Calculated properties

We ran DFT-r2SCAN on a Ga atom (bonded to 4 O; 3.61 Å from the defect) at interstitial H (charge -1; as H on metal; nearest metals In at 1.7 Å, Ga at 1.9 Å, Ga at 2.9 Å, In at 3.4 Å and In at 3.5 Å) in InGaZnO4 with an amorphous structure (remark: such values missed their lab check; a learned potential made the glass; usually not the lowest form at this charge; the sign means little, as η is near 1) and found that its ⁷¹Ga quadrupole coupling constant (C_Q) is -16.1 MHz and its quadrupole asymmetry parameter η is 0.99.
We ran HSE06 on r²SCAN geometries on a Ga atom (bonded to 4 O; 3.01 Å from the defect) at interstitial H (charge +1; as a hydroxyl; nearest metals Ga at 2.5 Å, Ga at 2.6 Å, Ga at 2.9 Å, Ga at 3.0 Å and Ga at 3.3 Å) in Ga2O3 with an amorphous structure (remark: such values missed their lab check; a learned potential made the glass) and found that its ⁷¹Ga quadrupole coupling constant (C_Q) is 11.1 MHz.